Mg2CdZn2O5 (C2), Ga substituting for Cd, 1 in 4 | HSE06 | computed widest gap near the Fermi level: 2.793 eV | computed gap between filled and empty levels: 0.000 eV
Mg₂ZnBN₃ (P6₃/mmc, hexagonal), neutral B vacancy, 42 atoms/cell | LDA | net spin moment of the cell: 1 μB | largest spin moment on one atom: 0.278 μB
SrRuSi₂(010) surface (P2₁/m, monoclinic), 8.1 Å thick film | PBEsol | work function: 3.57 eV
Zr₄GeC₂As(11-20) surface (P-6m2, hexagonal), 8.4 Å thick film | BEEF-vdW | density of states within about 0.2 eV of the Fermi level: 0.401 states/eV per atom
TiNbCAs(11-20) surface (P-6m2, hexagonal), 6.5 Å thick film | PBEsol | surface energy: 2.50 J/m2
In4Se3S (Pmm2), Ge substituting for In (site 4 of 4), 1 in 16 | r²SCAN+D3(BJ)-ATM (remark: doubtful: the moment doesn't fit the electron count, so bands are partly filled on this k-mesh) | net spin moment of the cell: 0.558 μB | largest spin moment on one atom: 0.086 μB
Lu₂TaNbO₈ (P2, monoclinic), substitutional Sc impurity at the Lu site (site 2 of 2), site fraction 1/4 | HSE06 | computed widest gap near the Fermi level: 5.471 eV | computed gap between filled and empty levels: 5.471 eV
Rh₅CuAl₄ (P4/mmm, tetragonal) | PBEsol | elastic constant C33: 327.2 GPa | elastic constant C44: 120.7 GPa | Poisson's ratio (Hill average): 0.283 | longitudinal speed of sound in a polycrystal: 6.376 km/s | transverse speed of sound in a polycrystal: 3.506 km/s | elastic Debye temperature: 494.8 K
ScInN₂ (P3m1, trigonal) | PBEsol | lattice constant a: 3.535 Å | lattice constant c: 5.463 Å | density: 5.274 g/cm³ | mean distance to the nearest neighbour: 2.110 Å | mean distance from Sc to its 4 nearest neighbours: 2.103 Å
Ca3Cu2O5 (Immm), (010) surface, 3.8 Å film | r2SCAN (remark: doubtful: the gap is so narrow that the bands may be crossed or inverted) | computed band gap: 0.04 eV
RbEuAsS₃ (P2₁/c, monoclinic), neutral H in an interstitial position, 24 atoms/cell | r2SCAN | net spin moment of the cell: 27 μB | largest spin moment on one atom: 6.755 μB
HBiSe2O6 (Cc), sheet, 2 layers | SCAN (remark: doubtful) | ionization potential: 6.20 eV
Ca₂Nb₂O₇ (Fd-3m, cubic), substitutional Sn impurity at the Nb site, site fraction 1/8 | r2SCAN | lattice constant a: 10.44 Å | mean distance from the doped site to its 6 nearest neighbours: 2.042 Å | change in volume per atom: 0.149 %
Zr₃Ni(100) surface (Cmcm, orthorhombic), 8.0 Å thick film | PBEsol | work function: 3.46 eV
Pu₂SbP (P4/mmm, tetragonal) | PBEsol | volume: 25.7 Å³/atom
Sr2Mg6Zn3 (P-62m), (10-10) surface, 7.4 Å film | HSE06 | work function: 3.15 eV
BrCl (Cmcm, orthorhombic), neutral H in an interstitial position, 32 atoms/cell | r²SCAN+D3(BJ) | computed widest gap near the Fermi level: 0.954 eV | computed gap between filled and empty levels: 0.424 eV
Al₈P₅BiAs₂ (Pm, monoclinic) | MACE-MPA-0 (machine-learned potential) | shear modulus (Hill average): 36.12 GPa | Young's modulus (Hill average): 94.84 GPa | highest zone-centre vibration of the computed cell: 433.6 cm⁻¹ | energy of mixing from Al8P5As3 and Al8P5Bi3 in the Pm structure: 11.68 meV/atom | Poisson's ratio (Hill average): 0.313 | longitudinal speed of sound in a polycrystal: 6.271 km/s
YTiGe(100) surface (I4/mmm, tetragonal), 8.0 Å thick film | HSE06 (remark: doubtful: it includes the strain energy of another functional's geometry) | surface energy: 1.68 J/m2
CaRuRhC₂(100) surface (I-4m2, tetragonal), 14.8 Å thick film | r2SCAN | surface energy: 1.45 J/m2
In₃NAsSb (Imm2, orthorhombic), substitutional Cd impurity at the In site (site 1 of 3), site fraction 1/15 | AM05 | density of states within about 0.4 eV of the Fermi level: 0.160 states/eV per atom
antifluorite Mg₂Si, substitutional Ir impurity at the Mg site, site fraction 1/32 | r²SCAN+SOC (remark: doubtful: the moment doesn't fit the electron count, so bands are partly filled on this k-mesh) | net spin moment of the cell: 1.777 μB | largest spin moment on one atom: 0.572 μB | largest orbital moment on one atom, in size: 0.219 μB
CaAgNi₄ (I-4m2, tetragonal) | SevenNet-0 (machine-learned potential) | bulk modulus: 116 GPa
MgCdZnS₃ (Imm2, orthorhombic) | PBEsol | volume: 22.1 Å³/atom